Computed values

Task: estimate the r2SCAN result for monoclinic SnGeSi$_{10}$ (Cm).
Answer: conduction-band effective mass 0.26 m_e

Task: estimate the PBE+D3(BJ)-ATM result for rutile TiO2 (P42/mnm) (-0.8% uniaxial strain along [001]) (remark: doubtful).
Answer: conduction-band effective mass 0.84 m_e
In the lab, unstrained TiO2 (anatase, I41/amd) shows an electron mass of 1 m_e (smallest effective mass, slightly oxygen-deficient).

Task: estimate the PBE+D3 result for ZnSiN2 (P3m1).
Answer: conduction-band effective mass 0.22 m_e

Task: estimate the r2SCAN result for cubic WO$_{3}$ (-2% uniaxial strain along [110]) (remark: doubtful).
Answer: conduction-band effective mass 0.26 m_e
Measurements on unstrained WO3 (P21/c) find an electron mass of 0.9 m_e (298 K, approximate value).

Q: What does GFN1-xTB (tight binding) give for monoclinic ordered Ge$_{0.1875}$Si$_{0.8125}$ (Cm) (+1.6% biaxial strain in the (001) plane, other dimensions held) (remark: doubtful)?
A: The conduction-band effective mass is 0.34 m_e.

Task: estimate the rev-vdW-DF2 result for Al7As4Sb3 (R3m).
Answer: conduction-band effective mass 0.09 m_e

Task: estimate the PBE result for monoclinic ordered CdW$_{0.5}$Mo$_{0.5}$O$_{4}$ (P2) (+1.2% uniaxial strain along [001]) (remark: doubtful: the k-points may have missed a band edge, or a crossing of bands).
Answer: conduction-band effective mass 1.56 m_e

Task: estimate the PBE result for orthorhombic Ce$_{2}$HfO$_{6}$ (Immm) (remark: doubtful).
Answer: conduction-band effective mass 4.58 m_e

Task: estimate the PBE result for RbCa4AsO3 (P-6m2) (on the lattice of KCa4AsO3).
Answer: conduction-band effective mass 0.38 m_e

Q: What does r²SCAN+rVV10 give for cubic perovskite PbSnO$_{3}$?
A: The conduction-band effective mass is 0.27 m_e.

Task: estimate the r2SCAN result for cubic Hf$_{4}$CoIr$_{3}$Sb$_{4}$ (P$\bar{4}$3m).
Answer: conduction-band effective mass 1.71 m_e

Task: estimate the LDA result for monoclinic SrAg$_{4}$PbO$_{4}$ (C2).
Answer: conduction-band effective mass 0.74 m_e

Q: What does PBEsol give for tetragonal ScGe$_{2}$NbO$_{8}$ (I$\bar{4}$) (+2% uniaxial strain along [001], other dimensions held) (remark: doubtful)?
A: The conduction-band effective mass is 1.72 m_e.

Q: What does PBE give for monoclinic Hf$_{3}$Ge$_{3}$N$_{8}$ (C2)?
A: The conduction-band effective mass is 0.66 m_e.

Q: What does PBEsol give for monoclinic ordered GeS$_{0.5}$Te$_{0.5}$ (Cm) (remark: doubtful: the gap is so narrow that the bands may be inverted)?
A: The conduction-band effective mass is 0.11 m_e.

Q: What does RPBE give for anti-Ruddlesden-Popper Ca$_{4}$Sb$_{2}$O?
A: The conduction-band effective mass is 0.23 m_e.

Task: estimate the PBE result for Sc2Se3 (Pnma) (+2% biaxial strain in the (100) plane, other dimensions held).
Answer: conduction-band effective mass 0.75 m_e

Q: What does r2SCAN give for monoclinic Ba$_{2}$Bi$_{2}$O$_{5}$ (P2$_{1}$/c) (-1.2% biaxial strain in the (001) plane)?
A: The conduction-band effective mass is 0.61 m_e.

Q: What does PBEsol give for SnSiO4 (P-3m1)?
A: The conduction-band effective mass is 0.45 m_e.

Task: estimate the PBEsol result for orthorhombic ordered Sn$_{0.5}$Ge$_{0.5}$N (Ima2) (+1.5% biaxial strain in the (010) plane).
Answer: conduction-band effective mass 0.27 m_e

Task: estimate the revPBE result for hexagonal Y$_{2}$O$_{3}$ (P$\bar{3}$m1) (+1% biaxial strain in the (0001) plane, other dimensions held).
Answer: conduction-band effective mass 0.81 m_e

Task: estimate the PBEsol result for theta-Al$_{2}$O$_{3}$ (+3% shear strain between [010] and [100]).
Answer: conduction-band effective mass 0.38 m_e

Task: estimate the PBEsol result for monoclinic CdZn$_{2}$SeTe$_{2}$ (Cm) (+2.4% biaxial strain in the (010) plane, other dimensions held).
Answer: conduction-band effective mass 0.06 m_e

Task: estimate the PBEsol+D3(BJ) result for orthorhombic GaAl$_{2}$AsSb$_{2}$ (Imm2) (remark: doubtful).
Answer: conduction-band effective mass 0.15 m_e

Task: estimate the LDA result for rhombohedral ordered GaP$_{0.2}$As$_{0.8}$ (R3m).
Answer: conduction-band effective mass 0.03 m_e

Q: What does PBE give for rutile HfO$_{2}$ (P4$_{2}$/mnm)?
A: The conduction-band effective mass is 0.75 m_e.

Task: estimate the PBEsol result for Pb2AlTaO6 (P4/mmm) (remark: doubtful).
Answer: conduction-band effective mass 0.41 m_e

Q: What does LDA give for CsPbBr3 (Amm2) (+2.4% uniaxial strain along [010], other dimensions held)?
A: The conduction-band effective mass is 0.21 m_e.

Q: What does rSCAN give for Ag2CO3 (P21/m)?
A: The conduction-band effective mass is 0.68 m_e.

Q: What does PBEsol give for rhombohedral BaSrPI (R3m)?
A: The conduction-band effective mass is 0.44 m_e.

Task: estimate the PBE result for orthorhombic ordered PbZr$_{0.5}$Ti$_{0.5}$O$_{3}$ (Amm2) (+2% uniaxial strain along [010]) (remark: doubtful).
Answer: conduction-band effective mass 1.11 m_e

Q: What does r²SCAN+rVV10 give for a two-dimensional structure of ordered GeSe$_{0.5}$Te$_{0.5}$ (+0.5% biaxial strain in its plane) (remark: doubtful)?
A: The conduction-band effective mass is 0.14 m_e.